Al2SeS, sheet
functional: DFT (PBEsol)
remark: doubtful
electron effective mass m*: 0.51 m_e

Tl4Au6S5 in P31m
functional: DFT (PBEsol)
electron effective mass m*: 0.27 m_e

tetragonal cadmium(II) fluoride in P4$_{2}$/mnm, tetragonal
functional: DFT (PBE)
electron effective mass m*: 0.43 m_e
lab value: CdF2 (Fm-3m): electron mass = 0.4 m_e

rhombohedral AlIn$_{2}$Y$_{2}$N$_{5}$ in R-3m, rhombohedral, +3% biaxial strain in the (0001) plane
functional: DFT (PBE)
electron effective mass m*: 0.16 m_e

orthorhombic Ag$_{2}$HOI in Pnma, orthorhombic
functional: DFT (PBEsol)
electron effective mass m*: 0.29 m_e

orthorhombic GeS in Pnma, +1% biaxial strain in the (100) plane
functional: DFT (PBEsol)
remark: doubtful
electron effective mass m*: 0.27 m_e

monoclinic AlCdS$_{2}$Cl in P2/m, monoclinic, at 1.5 GPa
functional: r2SCAN meta-GGA
electron effective mass m*: 0.29 m_e

HfSi5C6 in P3m1
functional: DFT (PBEsol)
electron effective mass m*: 0.45 m_e

LiAlO2 in P41212, +1.6% biaxial strain in the (001) plane, other dimensions held
functional: DFT (PBE)
electron effective mass m*: 0.46 m_e

tetragonal Zr$_{3}$HfO$_{8}$ in P-4m2, tetragonal, +1.2% uniaxial strain along [001]
functional: DFT (PBE)
electron effective mass m*: 0.93 m_e

trigonal SnHfS$_{3}$Se in P3m1, trigonal, -1.2% uniaxial strain along [1-100]
functional: rev-vdW-DF2
remark: doubtful
electron effective mass m*: 0.44 m_e

quartz-type aluminium arsenate, on the lattice of AlPO4
functional: r2SCAN meta-GGA
electron effective mass m*: 0.49 m_e

orthorhombic ZrHf$_{3}$O$_{8}$ in Amm2, orthorhombic, +1.6% uniaxial strain along [100], other dimensions held
functional: DFT (PBEsol)
electron effective mass m*: 0.81 m_e

CdI2-type magnesium iodide in P-3m1, trigonal, +2.4% biaxial strain in the (0001) plane
functional: PBE+D3(BJ)
electron effective mass m*: 0.48 m_e

rhombohedral TiAl$_{2}$PbO$_{6}$ in R32, rhombohedral
functional: DFT (PBE)
electron effective mass m*: 1.63 m_e

ZrS2 in Pca21, -0.75% uniaxial strain along [100]
functional: r2SCAN meta-GGA
electron effective mass m*: 1.01 m_e

monoclinic W$_{4}$SeS$_{7}$ in Cm, monoclinic, -0.8% biaxial strain in the (100) plane
functional: DFT (PBE)
remark: doubtful
electron effective mass m*: 0.48 m_e

orthorhombic Si$_{2}$GeO$_{6}$ in C222, orthorhombic, -1.2% biaxial strain in the (100) plane
functional: DFT (PBEsol)
electron effective mass m*: 0.55 m_e

trigonal yttrium oxyselenide in P-3m1, trigonal
functional: LAK
electron effective mass m*: 0.67 m_e

CaPbZr2O6 in P4/mmm
functional: DFT (PBE)
remark: doubtful
electron effective mass m*: 0.67 m_e

tetragonal Zr$_{2}$SrBaO$_{6}$ in P4/mmm, tetragonal, +3.6% shear strain between [100] and [001]
functional: DFT (PBEsol)
remark: doubtful: the result may have an error that comes from the set-up or the analysis
electron effective mass m*: 0.48 m_e

Ga2SeS in P-6m2, -1.2% biaxial strain in the (0001) plane
functional: r2SCAN+rVV10
electron effective mass m*: 0.60 m_e

2H-molybdenum ditelluride, -1.5% biaxial strain in the (0001) plane
functional: rev-vdW-DF2
electron effective mass m*: 0.44 m_e

trigonal Ge$_{2}$SbScTe$_{5}$ in P3m1, trigonal
functional: rev-vdW-DF2
remark: doubtful
electron effective mass m*: 0.53 m_e

monoclinic InScY$_{2}$N$_{4}$ in P2/m, monoclinic
functional: DFT (PBEsol)
electron effective mass m*: 0.26 m_e

hexagonal LaMg$_{2}$Te$_{3}$F in P-6m2, hexagonal
functional: DFT (PBEsol)
electron effective mass m*: 0.35 m_e

B1 magnesia, +1.5% uniaxial strain along [111]
functional: DFT-LDA
electron effective mass m*: 0.36 m_e

Ge8S2Se5Te in Pm, -1% uniaxial strain along [100]
functional: rev-vdW-DF2
electron effective mass m*: 0.27 m_e

monoclinic PtTiS$_{4}$ in P2/m, monoclinic
functional: PBE+D3(BJ)
remark: doubtful: the gap is so narrow that the bands may be inverted
electron effective mass m*: 0.41 m_e

rhombohedral ZrSc$_{2}$CaO$_{6}$ in R32, rhombohedral
functional: vdW-DF-cx
electron effective mass m*: 0.72 m_e

rhombohedral BiSc$_{3}$O$_{6}$ in R3, rhombohedral, +1.5% uniaxial strain along [0001]
functional: DFT (PBEsol)
electron effective mass m*: 1.35 m_e

tetragonal SnHfSr$_{2}$O$_{6}$ in P4/mmm, tetragonal, at 6 GPa
functional: DFT (PBE)
electron effective mass m*: 0.31 m_e